## Mo4GeC2As (space group No. 187)
MACE-MPA-0 (machine-learned potential) results
energy of formation: -0.2 eV/atom

## Bi3S4 (space group No. 12)
SCAN+rVV10 results
theoretical band gap: 0.0 eV

## Zr4TiMg5 (space group P4/mmm), +2% biaxial strain in the (001) plane
DFT-r2SCAN results
volume: 21 Å³/atom

## 87R-silicon carbide (space group No. 160), +2.4% (0001) biaxial strain
DFT-PBEsol results
energy relative to the unstrained cell: 21.00 meV/atom
mean in-plane stress, positive in tension: 12.94 GPa

## NbCu7 (space group No. 225), +1.6% (001) biaxial strain
DFT-PBEsol results
remark: doubtful: the cells may be in different spin or electronic states, so their differences needn't come from the stated change
energy relative to the unstrained cell: -2.758 meV/atom
mean in-plane stress, positive in tension: 2.049 GPa

## LuInSc2Tl4Se8 (space group C2/m), at 1 GPa
DFT-PBEsol results
volume: 25 Å³/atom

## TiIr2Ni (space group No. 119)
GAM results
density of states within about 0.2 eV of the Fermi level: 1.204 states/eV per atom
mean Fermi velocity: 2.137 10⁵ m/s

## ZrSeTe (space group No. 12), -1.6% axial strain in the [010] direction
r2SCAN+D3(BJ) results
lattice constant a: 14.56 Å
lattice constant b: 3.829 Å
lattice constant c: 6.747 Å
density: 5.849 g/cm³
mean distance to the nearest neighbour: 2.748 Å
shortest distance from Zr to its first shell of neighbours: 2.668 Å

## KO3Br (space group P21/m)
DFT-PBEsol results
static permittivity: 6
experiment: KO3Br (R3m): static permittivity 7.3 (298 K, at 2 MHz)

## Cu3NbS4 (space group I-42m), on the lattice of Cu3NbSe4
PBEsol+SOC results
theoretical band gap: 0.3 eV

## SrRhPdO6 (space group No. 149)
PET-OMat-S (machine-learned potential) results
bulk modulus: 91 GPa

## Pt3Ag5 (space group No. 65)
DFT (LDA) results
remark: doubtful: it includes the strain energy of another functional's geometry
energy of formation: 0.1 eV/atom

## NaAu3HfTe4 (space group No. 215), +1.2% (001) biaxial strain
r2SCANh results
theoretical band gap: 1.3 eV

## VSnNbS6 (space group No. 8)
r2SCAN+D3(BJ) results
density of states within about 0.2 eV of the Fermi level: 0.153 states/eV per atom
spin polarisation near the Fermi level: -2.58 %
largest spin moment on one atom: 1.428 μB

## In3AlN2As2 (space group Cm)
DFT-PBEsol results
density of states within about 0.2 eV of the Fermi level: 0.149 states/eV per atom

## Cu2Se3 (space group Cmcm), +0.8% biaxial strain in the (010) plane
DFT (LDA) results
theoretical band gap: 0.0 eV

## Ir4Mn (space group No. 12), 8 GPa
DFT-PBEsol results
volume: 13 Å³/atom

## BaLuCuFeO5 (space group No. 99)
PBEsol+SOC results
remark: not the ground state
density of states within about 0.2 eV of the Fermi level: 0.203 states/eV per atom
largest spin moment on one atom: 3.632 μB
largest orbital moment on one atom, in size: 0.026 μB

## Ga4SeTe5 (space group No. 44)
MN12-L results
density of states within about 0.2 eV of the Fermi level: 0.432 states/eV per atom

## KAg3ZrSe2S2 (space group No. 35), +2% (001) biaxial strain
DFT-HSE06 results
theoretical smallest direct gap: 2.936 eV
hole mass (harmonic mean over directions): 0.834 m_e
energy relative to the unstrained cell: 3.696 meV/atom
mean in-plane stress, positive in tension: 1.041 GPa

## PbCd2SnSe4 (space group Pmmm)
DFT (LDA) results
density of states within about 0.4 eV of the Fermi level: 0.180 states/eV per atom

## Zn3SiGe2C3S3 (space group No. 157), P31m configuration, 33% heteroatomic pairs
DFT-PBEsol results
volume: 15 Å³/atom

## W2Ru7Co (space group No. 156)
PET-OMat-S (machine-learned potential) results
shear modulus (Hill average): 119.8 GPa
Young's modulus (Hill average): 312.6 GPa
elastic constant C11: 425.3 GPa
elastic constant C12: 201.8 GPa
elastic constant C13: 168.2 GPa
elastic constant C33: 481.2 GPa

## TiIrRhCd (space group No. 216)
r2SCAN+SOC results
remark: doubtful: it includes the strain energy of another functional's geometry
energy of formation: -0.5 eV/atom

## In3VO7 (space group No. 160), +1% (0001) biaxial strain
DFT-HSE06 results
volume: 15 Å³/atom

## CaV2O6 (calcium metavanadate) (space group No. 12), -1.5% axial strain in the [010] direction
DFT-PBEsol results
volume: 15 Å³/atom

## Ni6Ge2Si (space group No. 189)
PET-OMat-S (machine-learned potential) results
shear modulus (Hill average): 38.39 GPa
Young's modulus (Hill average): 105.8 GPa
elastic constant C11: 270.1 GPa
elastic constant C12: 129.3 GPa
elastic constant C13: 166.3 GPa
elastic constant C33: 145.2 GPa

## monoclinic Pt3Si, -2% (100) biaxial strain
DFT-PBEsol results
density of states within about 0.2 eV of the Fermi level: 0.238 states/eV per atom
energy relative to the unstrained cell: 12.17 meV/atom
mean in-plane stress, positive in tension: -6.538 GPa

## β-MoGe2 (space group I4/mmm), -2.4% biaxial strain in the (100) plane
DFT-HSE06 results
theoretical band gap: 0.0 eV
experiment: unstrained MoGe2 (phase not stated): band gap 0 eV (metallic, no gap)

## BaCaCu8Sb4 (space group No. 12)
DFT-PBEsol results
energy of formation: -0.2 eV/atom

## Y2ZnAl (space group No. 123)
PET-OMat-S (machine-learned potential) results
elastic constant C44: 57.07 GPa
Poisson's ratio (Hill average): 0.263
longitudinal speed of sound in a polycrystal: 4.647 km/s
transverse speed of sound in a polycrystal: 2.635 km/s
elastic Debye temperature: 305.9 K

## CrSbS4, ultrathin sheet
DFT (LDA) results
remark: not the ground state
work function: 6.1 eV